DFT (PBEsol) predicts that ordered Ga0.625Al0.375N (Cm, No. 8) (+2% uniaxial strain along [001], other dimensions held) has a hole conductivity effective mass (directional harmonic mean) of 0.548 m0, a strain energy per atom of 4.338 meV/atom and a uniaxial normal stress (compression negative) of 6.415 GPa.

DFT (PBEsol) predicts that PbCdTe2 (lead cadmium telluride) (Pmn2_1, No. 31) has a softest optical mode frequency at q = 0 (negative if unstable) of 23.42 1/cm.

DFT (PBE) predicts that RuCoTiSi6 (I4mm) has a ρ of 4.721 g/cc, a mean distance to the closest neighbouring atom of 2.413 Å, a lattice constant a of 3.575 Å, a lattice constant c of 20.72 Å and an average distance from the Ti site to its 8 nearest neighbors of 2.637 Å.

DFT (LDA) predicts that Cu1 Ga1 O1 Te1 (R3m, No. 160) (at 2 GPa) (remark: doubtful) has a Fermi velocity averaged over the Fermi surface of 5.795 10⁵ m/s.

DFT (LDA) predicts that alpha-AuO2F6 (at 2 GPa) (remark: doubtful: the result may owe much to the strain of another method's geometry) has a density of states N(E) averaged over approximately EF ± 0.2 eV of 0.872 states/eV per atom.

DFT (PBEsol) gives Ca1 F2 Na2 O1 (P4/mmm, No. 123) (-0.5% biaxial strain in the (001) plane) a softest optical mode frequency at q = 0 (negative if unstable) of 107.1 1/cm, an orientationally averaged electronic relative permittivity εr,∞ of 2.315, a directionally averaged long-wavelength refractive index of 1.521 and an optical birefringence (extraordinary minus ordinary) of 0.054.

DFT (r2SCAN) gives N4 Nb1 O4 Ta3 (Cm, No. 8) (+3% biaxial strain in the (001) plane) a distance from tantalum to the furthest atom in its first coordination sphere of 2.487 Å and a strain perpendicular to the (001) plane of -1.558 %.

MACE-MPA-0 (machine-learned potential) predicts that K2TaVO6 (Amm2) (remark: without LO-TO splitting) has a highest-frequency Γ mode without LO–TO splitting of 795 1/cm.

DFT (r2SCAN) predicts that HfTa2NbC4 (Cm) (-2.25% biaxial strain in the (001) plane, other dimensions held) has a mean distance to the closest neighbouring atom of 2.199 Å, a shortest C nearest-neighbour distance of 2.187 Å and a distance from carbon to the furthest atom in its first coordination sphere of 2.267 Å.

PET-OMAD-S (machine-learned potential) predicts that ordered In0.625Ga0.375N (P-4, No. 81) has an elastic constant C44 of 90.62 GPa.

DFT (PBE) gives Fe2ScIn3S8 (iron scandium indium sulfide) (R-3m, No. 166) (+0.75% biaxial strain in the (0001) plane) a volume per atom of 22 A^3/atom.

MACE-MPA-0 (machine-learned potential) gives HgBa2CdO4 (mercury barium cadmium oxide) (P4/mmm, No. 123) (remark: without LO-TO splitting) a highest-frequency Γ mode without LO–TO splitting of 595 1/cm.

RPBE predicts that a two-dimensional (2D) nanosheet of Hf1 Se1 Te1 (+0.75% biaxial strain in its plane) has a calculated VBM–CBM gap of 0.2 eV.

DFT (PBE) predicts that ordered Si0.5Ge0.5 (P2_1/m, No. 11) (+1.2% biaxial strain in the (001) plane) has a me* of 0.14 m0.

DFT (PBE) predicts that YAlN2 (P4/mmm) (on the lattice of YScN2) has a mean distance to the closest neighbouring atom of 2.361 Å and an average distance from the Al site to its 6 nearest neighbors of 2.366 Å.

PET-OMat-S (machine-learned potential) predicts that TlInAsBr (Fmmm) (+2% biaxial strain in the (100) plane) has a volume per atom of 32 A^3/atom.